DFT results

## Ir(111), with a quarter layer of O in fcc hollows (2×2), In atom (in CH3In; bonded to C, and to 3 Ir of the surface) of reacted InMe3 (split into CH3In (on Ir) and 2 × CH3 (on Ir)), coverage 0.98 per nm²
RPBE ΔSCF on r2SCAN+rVV10 geometries results
remark: not checked against measurements; other products may be lower
core-level In 3d5/2 binding-energy shift (relative to In bonded to 3 C in gaseous InMe3, after adding the adsorbate-free surface's work function): -0.75 eV

## HfO2 (space group Pca21), interstitial Sn, in the lowest form on its migration path
HSE results
remark: depends on the cell's size; not checked against measurements
relaxation volume (charge +4, Fermi level at the valence band top): 31.4 Å³
relaxation volume (charge +4, Fermi level at the conduction band bottom): 37.0 Å³

## oxygen vacancy near the a-Al<sub>2</sub>O<sub>3</sub>/a-InGa<sub>3</sub>Zn<sub>2</sub>O<sub>8</sub> interface, mixed Ga/Zn coordination (2 Ga, 2 Zn), 5.0 Å inside a-InGa<sub>3</sub>Zn<sub>2</sub>O<sub>8</sub> from interface 2
HSE results
remark: one site in one model; one charge is only metastable; the glass itself may hold the carrier; not converged with the cell's size; a lower structure may be missing; this method missed its lab check
transition level above valence band of amorphous InGa3Zn2O8 (+2/+1): 3.39 eV
transition level below conduction band of amorphous InGa3Zn2O8 (+2/+1): -0.53 eV
transition level above valence band of amorphous Al2O3 (+2/+1): 2.98 eV
transition level below conduction band of amorphous Al2O3 (+2/+1): 2.45 eV
transition level above valence band of amorphous InGa3Zn2O8 (+2/0): 2.92 eV
transition level below conduction band of amorphous InGa3Zn2O8 (+2/0): -0.06 eV

## clean (-111) face of ZrO<sub>2</sub> in the monoclinic phase, Si atom (bonded to N and 3 C) of intact adsorbed SiMe3(NMe2), surface concentration Γ = 0.75 nm⁻²
r2SCAN ΔSCF on r2SCAN+rVV10 geometries results
remark: not checked against measurements
core-level Si 2p3/2 binding-energy shift (relative to Si bonded to N and 3 C in gaseous SiMe3(NMe2)): 0.26 eV
initial-state part of the Si 2p3/2 shift (relative to Si bonded to N and 3 C in gaseous SiMe3(NMe2)): 1.31 eV
final-state (screening) part of the Si 2p3/2 shift (relative to Si bonded to N and 3 C in gaseous SiMe3(NMe2)): -1.05 eV

## β-Si<sub>3</sub>N<sub>4</sub>(0001) with 6.0 × 10¹⁴ cm⁻² OH and 6.0 × 10¹⁴ cm⁻² NH, Mo(CO)6 adsorbed, 1.50 nm² supercell
r2SCAN+rVV10 results
remark: not checked against measurements; the slab has a lower form
molecular adsorption energy (negative if bound): -0.65 eV

## free-standing (110) slab of tetragonal (P42/nmc) Hf<sub>0.5</sub>Zr<sub>0.5</sub>O<sub>2</sub> with 6 cation layers, indexed on a 3.6 × 3.6 × 5.2 Å cell, Hf and Zr in alternate planes, with 1 × (3 O replaced by 2 N) on each face per 26 Å² cell
one-shot HSE06 on r2SCAN+rVV10 orbitals and geometries results
remark: not checked against measurements; the film left that phase as it relaxed, and what it became depends on the search
excess energy per surface area (mean of both faces, relative to the crystal and free NH3 and H2O at 0 K): 4.098 J/m²
energy relative to the bulk monoclinic (P21/c) phase and free NH3 and H2O at 0 K: 1243.9 meV per cation
energy change from the bare film (per 3 O replaced by 2 N, taking up NH3 and giving off H2O, negative if favorable): 3.741 eV

## otherwise H-covered GaN(0001)-2×2 with N adatoms, reaction C2H5* + H* → C2H6(g) (recombinative desorption) at an adatom and the nearest rest atom (N-C2H5 and Ga-H), 1.05 nm² cell
transition-state theory on RPBE//r2SCAN+rVV10 results
remark: r2SCAN+rVV10 missed its lab check on barriers; the reference surface relaxed to a lower form
log10 of the rate constant of crossing the barrier in s⁻¹ (700 °C): -2.0
log10 of the rate constant of crossing the barrier in s⁻¹ (900 °C): 1.1
log10 of the rate constant of crossing the barrier in s⁻¹ (1100 °C): 3.3

## cubic GaAs (space group F-43m), tensile axis ∥ [221], all other σ<sub>ij</sub> = 0
r²SCAN results
remark: not checked against measurements
engineering tensile strain at the peak stress: 17.5 %

## diamond cubic Si, O<sub>i</sub>-Au<sub>Si</sub> associate, charge 0, spin 1/2, about Cs symmetry, nucleus: Si with 4 Si at 2.36 Å, 3.83 Å from the atom with the most spin, mean of 2 alike
HSE results
net spin on the atom (in its Voronoi cell): 0.034 electrons
net s spin on the atom (in its PAW sphere): 0.003 electrons
net p spin on the atom (in its PAW sphere): 0.013 electrons
net d spin on the atom (in its PAW sphere): 0.001 electrons

## amorphous In-Zn oxide (In:Zn = 1:2), O atom (bonded to 2 In and 2 Zn; 2.46 Å from the defect) at interstitial H (charge -1; as H on metal; nearest metals Zn at 1.6 Å, In at 2.0 Å, Zn at 2.3 Å, Zn at 2.8 Å and In at 3.3 Å)
HSE06 on r2SCAN geometries results
remark: such values missed their lab check; a learned potential made the glass; usually not the lowest form at this charge
quadrupole coupling C_Q of ¹⁷O: 1.99 MHz

## oxygen vacancy near the a-Al<sub>2</sub>O<sub>3</sub>/a-InGaZnO<sub>4</sub> interface, d<sub>int</sub> = 1.4 Å (in a-Al<sub>2</sub>O<sub>3</sub>, from interface #2)
TASK results
remark: one site in one model; a metastable level in HSE06; the same calculation in HSE06 missed its lab check
transition level above valence band of amorphous InGaZnO4 (+1/0): 1.70 eV

## orthorhombic Hf<sub>0.5</sub>Zr<sub>0.5</sub>O<sub>2</sub> thin film between (111)-oriented TiN electrodes, with 5.6 additional oxygen atoms per square nanometer, Cl on O's site (1.6 Å into the orthorhombic Hf0.5Zr0.5O2 from the electrode's outer plane that the polarization points away from; nearest its centre are Cl at 0.0 Å, Ti at 2.4 Å and Ti at 2.5 Å) in a stack
PBEsol on r2SCAN geometries results
remark: atoms' shifts narrowly missed their lab check; one small model of the interface; the oxide has a head-to-head domain wall
initial-state O 1s binding-energy shift caused by the defect (mean over 2 atoms 2.9 Å from the defect's centre): -0.05 eV
initial-state Zr 3d binding-energy shift caused by the defect (one atom 2.9 Å from the defect's centre): 0.02 eV
initial-state O 1s binding-energy shift caused by the defect (mean over 2 atoms 3.0 Å from the defect's centre, the lower in value of 2 sorts there): 0.04 eV
initial-state O 1s binding-energy shift caused by the defect (one atom 3.0 Å from the defect's centre, the higher in value of 2 sorts there): 0.10 eV
initial-state Zr 3d binding-energy shift caused by the defect (one atom 3.1 Å from the defect's centre): 0.09 eV
initial-state N 1s binding-energy shift caused by the defect (mean over 2 atoms 3.2 Å from the defect's centre): 0.01 eV

## the gas-phase dissociative electron attachment e⁻ + MoEtCl4 → MoEtCl3⁻ + Cl
ωB97M-V//ωB97X-D3(BJ) results
remark: not checked against measurements
thermochemical threshold energy at 0 K: -0.35 eV

## amorphous indium gallium zinc oxide with an atomic ratio of In:Ga:Zn = 3:2:1, O atom (bonded to 2 Ga and 1 Zn at 1.83 to 1.94 Å), no defects, quench #2
HSE06 on r2SCAN geometries results
remark: such values missed their lab check; a learned potential made the glass
quadrupole coupling C_Q of ¹⁷O: 4.79 MHz

## titanium replacing aluminum at a Σ5 (310)[001] symmetrical tilt boundary in CsCl-structured NiAl, 3.86 solutes per nm² of boundary
r2SCAN + Landauer transport results
remark: this method missed its lab check on pure metals' clean boundaries; the solute changed the boundary's structure; may not be converged
specific resistance added to the clean boundary's: 0.324 fΩ m²
specific resistance: 0.898 fΩ m²
mean electron reflection probability: 47.4 %
Landauer conductance per area: 0.5273 ×10¹⁵ S/m²

## N on O's site in amorphous In-Ga-Zn oxide (In:Ga:Zn = 1:2:1), at an O site originally bonded to Ga at 1.86 Å, In at 2.06 Å, In at 2.16 Å, Fermi level at the conduction band minimum, against ½N2 and ½O2
HSE06 (relaxed in HSE06) results
remark: a learned potential made the glass; not checked against measurements, and a related check on crystals missed; one site in one model; may include the glass's own relaxation
formation energy (charge +1): 5.75 eV
formation energy (charge 0): 4.65 eV
formation energy (charge -1): 3.85 eV

## W2OsB2 (space group Pnnm), r2SCAN structure, axes c < a < b
PBEsol + Boltzmann transport with a constant relaxation time results
remark: the same calculation in r2SCAN missed its lab check on Hall coefficients for a constant mean free path; the mean Hall coefficient's sign depends on the scattering that is assumed
ordinary weak-field Hall coefficient at 295 K (negative if electron-like) (field along a): -0.484 ×10⁻¹⁰ m³/C
ordinary weak-field Hall coefficient at 295 K (negative if electron-like) (field along b): -0.539 ×10⁻¹⁰ m³/C
ordinary weak-field Hall coefficient at 295 K (negative if electron-like) (field along c): -0.286 ×10⁻¹⁰ m³/C
ordinary weak-field Hall coefficient at 295 K (negative if electron-like) (averaged over directions): -0.436 ×10⁻¹⁰ m³/C

## fluorite CeO<sub>2</sub>, point defect La<sub>Ce</sub>
r²SCAN results
remark: this charge state isn't settled
Bader charge of the La atom (defect charge +1): 2.17 e
Bader charge of the La atom (defect charge -1): 2.14 e

## gaseous RhBr, name: rhodium monobromide
CCSD(T)//ωB97X-D3(BJ) results
remark: not checked against measurements; includes a large, rough spin-orbit shift
vertical ionization energy: 8.78 eV
adiabatic ionization energy: 8.72 eV

## amorphous indium gallium zinc oxide with an atomic ratio of In:Ga:Zn = 1:1:2, Zn atom (bonded to 4 O at 1.92 to 2.15 Å), no defects, quench #5
HSE06 on r2SCAN geometries results
remark: such values missed their lab check; a learned potential made the glass
quadrupole coupling C_Q of ⁶⁷Zn: -24.1 MHz

## gaseous SBr, name: sulfur monobromide
ωB97X-D3(BJ) results
zero-point energy: 0.030 eV
harmonic wavenumber: 485 cm-1

## Co atom inserted into amorphous GeSe<sub>2</sub>, q = 0, ensemble mean over amorphous models, lowest-energy site in each
PBEsol on r2SCAN geometries results
remark: not checked against measurements; a learned potential made the glass; the guest binds to a flaw of the glass in some cells; this method may prefer other sites
solution energy (against bulk Co): -0.11 eV
solution energy (against a free Co atom): -5.93 eV

## amorphous silicon oxycarbide with 9% C and no H (modelled as Si42C10O64), reaction Si-C + HF → Si-F + H-C of one molecule with one Si-C bond, at one 1.97 Å bond picked for a low transition state, with the attacked Si bonded to 2 O and 2 C, and the leaving C to 4 Si at angles of 84°, 104° and 129° to the bond
r2SCAN on r2SCAN+rVV10 geometries results
remark: not checked against measurements; the glass is a bond-switching model
energy of the molecule beside the bond before it reacts (relative to the free gas and the empty glass): -0.41 eV

## the aqueous cleavage of the Si-O bond of Si(OH)F2-OSiH3 (a cluster model of SiO2) by F⁻, no further explicit waters, etchant at 1 mol/L, associative path
LC-ωPBE-D3(BJ)/SMD//B3LYP-D4 results
remark: this method missed its lab check; the change with temperature is unreliable; with so few waters the separated reactants lie too high, so the etchant seems too reactive
log10 of the Eyring rate per bond in s⁻¹ (80 °C, 1 mol/L of etchant): -1.7

## gaseous RhCp(thf), name: (cyclopentadienyl)(tetrahydrofuran)rhodium
binary-encounter-Bethe (BEB) theory on Hartree-Fock orbitals with an ωB97M-V threshold results
remark: not checked against measurements; Hartree-Fock's electronic state may differ from DFT's
total electron-impact ionization cross section at 50 eV: 27.1 Å²
total electron-impact ionization cross section at 70 eV: 28.8 Å²
total electron-impact ionization cross section at 100 eV: 28.2 Å²
total electron-impact ionization cross section at 200 eV: 22.7 Å²
total electron-impact ionization cross section at 500 eV: 13.5 Å²
total electron-impact ionization cross section at 1000 eV: 8.24 Å²

## amorphous Al<sub>2</sub>O<sub>3</sub> bearing 7.2 fluorine atoms per square nanometer, O atom (bonded to H and C, and to Al of the surface) of intact adsorbed iPrOH, surface concentration Γ = 0.90 nm⁻²
r2SCAN+rVV10 results
remark: one small patch, and a learned potential made the glass; the surface is metastable, as it has a lower form
bond length O-H: 0.97 Å
bond length O-C: 1.49 Å
bond length O-Al (to the surface): 1.90 Å
height above the adsorbate-free surface's top heavy atom: 0.1 Å

## amorphous indium gallium zinc oxide with an atomic ratio of In:Ga:Zn = 2:1:1, O atom (bonded to 3 In; 3.22 Å from the defect) at interstitial H (charge +1; as a hydroxyl; nearest metals Zn at 2.5 Å, In at 2.7 Å, In at 2.8 Å, In at 3.2 Å and In at 3.2 Å)
r²SCAN results
remark: such values missed their lab check; a learned potential made the glass
quadrupole coupling C_Q of ¹⁷O: 6.20 MHz
field-gradient asymmetry η: 0.75

## interstitial-type O defect near the boundary of non-crystalline SiO<sub>2</sub> on non-crystalline InGaZnO<sub>4</sub>, within amorphous SiO<sub>2</sub>, 1.6 Å off interface 2, attached to 2 O in charge state q = +2, to 2 Si in charge state q = -2
r²SCAN results
remark: one site in one model; the defect moves or rebonds away from this site; not converged with the cell's size; its depth differs with its charge; the same calculation in HSE06 missed its lab check
effective correlation energy U (charge 0): 2.62 eV

## perovskite SrHfO3 with 4 Ba for Sr in 8 formula units, one quasi-random cell, stress-free, space group Pmm2, pseudocubic axes a ≤ b ≤ c
GGA-PBEsol results
remark: the same calculation in PBEsol on the r2SCAN+rVV10 structure missed its lab check
optical permittivity along a: 4.57
optical permittivity along b: 4.57
optical permittivity along c: 4.64

## shorted thin-film capacitor of wurtzite-structured AlN(0001) with O-terminated IrO<sub>2</sub>(100) as top and bottom electrodes, 8 cation planes thick, rutile IrO2 strained to fit the film, single domain, planes counted from the interface that the polarization points away from
r2SCAN+rVV10 results
remark: not checked against measurements; an electrode reconstructed; an interface reacted
density of states at the Fermi level in cation plane 1: 0.0089 per eV per cation
density of states at the Fermi level in cation plane 2: 0.00060 per eV per cation
density of states at the Fermi level in cation plane 3: 9.2e-05 per eV per cation
density of states at the Fermi level in cation plane 4: 1.3e-05 per eV per cation
density of states at the Fermi level in cation plane 5: 2.3e-05 per eV per cation
density of states at the Fermi level in cation plane 6: 0.00020 per eV per cation

## a-Ta<sub>45</sub>Al<sub>30</sub>C<sub>25</sub>, generated by melt quenching
GGA-PBEsol results
remark: some light atoms bonded to each other; a learned potential made the glass
density: 10.8 g/cm³

## cubic AlSb (space group F-43m), point defect Zn<sub>Al</sub>, in the q = -1 charge state
GGA-PBEsol results
distance from Zn to Sb (the 4 nearest Sb): 2.62 Å
stretching force constant between Zn and Sb (the 4 nearest Sb): 4.1 eV/Å²